Computed values

In3AlN2P2 (Cm) | DFT (r2SCAN) | cell volume per atom: 18.9 A^3/atom
Ir2Rh3Al5 (P4/mmm) | DFT (r2SCAN) | ρab (phonon-limited, 300 K): 5.551 micro-ohm cm | c-axis resistivity due to electron-phonon scattering at 300 K: 5.522 micro-ohm cm | λep: 0.156 | electron MFP at 300 K: 59.51 nm
MgCu2HfTe4 (I-42m), -3% (001) biaxial strain | DFT (r2SCAN) | minimum optical phonon frequency ω_min at the Γ point (imaginary modes negative): 43.14 cm⁻¹
KSrIrH6 (F-43m) | HSE12 | calculated electronic band gap: 5.01 eV
Na2CdSiS2Se2 (Fmm2) | rSCAN | calculated Eg (direct): 2.098 eV
YMn2Zn (R3m) | MACE-MPA-0 (machine-learned potential) (remark: without LO-TO splitting) | top zone-centre optical mode: 230 cm⁻¹
TiGaAl (P-6m2) | PET-OMAD-S (machine-learned potential) | Hill shear modulus: 53.95 GPa | VRH-averaged elastic modulus E: 138.9 GPa | stiffness matrix element C11: 172.1 GPa | stiffness matrix element C12: 94.76 GPa | stiffness matrix element C13: 67.95 GPa | stiffness matrix element C33: 175.4 GPa
MoAg (Amm2) | PET-OMat-S (machine-learned potential) | heat of formation: 0.47 eV atom⁻¹
Ag2HgGeS4 (I-42m), -2% biaxial strain in the (001) plane | DFT (PBEsol) (remark: without LO-TO splitting) | top zone-centre optical mode: 374 cm⁻¹
AgCuCdSnSe2S2 (P1) | PET-OMat-S (machine-learned potential) | heat of formation: -0.36 eV atom⁻¹
ZrTiW4Mo6 (C2/m), constrained to the ZrTiV4Mo6 lattice | DFT (r2SCAN) | mean nearest-neighbor separation: 2.649 Å | avg. NN distance at the W site (14 neighbors): 2.878 Å
NbW2S4Te2 (Cm) | r2SCAN+D3(BJ) | minimum optical phonon frequency ω_min at the Γ point (imaginary modes negative): 79.86 cm⁻¹
Cd2GeSe4 (I-42m), +1.6% (001) biaxial strain | MACE-MPA-0 (machine-learned potential) | cell volume per atom: 30.3 A^3/atom
CuY2ScN (P4/mmm) | vdW-DF2 | DOS near EF (about ±0.2 eV): 0.690 states/eV per atom
Sr2CuGa3 (Pmm2) | PET-OMAD-S (machine-learned potential) | bulk elastic modulus: 43 GPa
Si4GeC3 (P-43m), (001) plane strained biaxially by +1.6%, remaining dimensions unchanged | DFT (PBEsol) | minimum optical phonon frequency ω_min at the Γ point (imaginary modes negative): 197.9 cm⁻¹
TiNb5In2 (I4/mmm) | DFT (PBEsol) | bulk elastic modulus: 150 GPa
MAX-phase Ta2GaC | r2SCAN+SOC | cell volume per atom: 14.1 A^3/atom
Ga2Al4P3Sb3 (P-4m2) | DFT (PBEsol) | electron effective mass m*: 0.13 m_0
CdAlBiTe (Cm) | r2SCAN+D3(BJ)-ATM | cell volume per atom: 33.1 A^3/atom
Ag3In3TeSe5 (Cm) | DFT (LDA) | cell volume per atom: 22.0 A^3/atom
BaAl4Ge2Si (P4/mmm) | DFT (PBEsol) | DOS near EF (about ±0.2 eV): 0.381 states/eV per atom | Hill shear modulus: 14.70 GPa | VRH-averaged elastic modulus E: 40.08 GPa | stiffness matrix element C11: 71.72 GPa | stiffness matrix element C12: 41.05 GPa | stiffness matrix element C13: 37.03 GPa
HfTiV2Ge2 (I4mm) | hybrid DFT (HSE06) | calculated electronic band gap: 0.00 eV
BaTiMnAs2O (Pmmm) | DFT (PBEsol) | DOS near EF (about ±0.4 eV): 0.565 states/eV per atom | spin polarization near the Fermi level: -5.96 % | frequency of the highest optical mode at Γ in the computed cell: 610.9 cm⁻¹ | largest single-site spin moment (m_max): 2.757 μB
ZnIrF6 (R-3) | DFT (PBEsol) | stiffness matrix element C13: 32.71 GPa | stiffness matrix element C33: 82.66 GPa | stiffness matrix element C44: 36.55 GPa | largest single-site spin moment (m_max): 0.547 μB | Poisson's ratio (Hill): 0.223 | polycrystalline longitudinal sound velocity: 3.238 km s⁻¹
zinc-blende BeS, -1% (111) biaxial strain | WC | strain energy: 2.391 meV/atom | mean in-plane stress (negative in compression): -2.404 GPa
YAsTe (P4/nmm), on the lattice of ScAsTe | AM05 | DOS near EF (about ±0.2 eV): 0.320 states/eV per atom
RuZnGa2 (P4/mmm) | DFT (PBEsol) | crystallographic density Dx: 9.163 g/cm³ | mean nearest-neighbor separation: 2.641 Å | unit-cell parameter a: 4.025 Å | length of lattice vector c: 3.422 Å | avg. NN distance at the Zn site (8 neighbors): 2.641 Å
Cs2Rb3AgO2Te (Pmm2) | MACE-MPA-0 (machine-learned potential) | cell volume per atom: 37.2 A^3/atom
CsKAl2Pb2 (P4mm), constrained to the CsKIn2Pb2 lattice | DFT (PBEsol) | minimum optical phonon frequency ω_min at the Γ point (imaginary modes negative): 35.65 cm⁻¹
Mg2YSi2 (P4/mmm), -1.6% (001) biaxial strain | SCAN | calculated electronic band gap: 0.00 eV
Hg3ZnSTe3 (R3m), -1.2% (11-20) biaxial strain | DFT (LDA) | cell volume per atom: 29.3 A^3/atom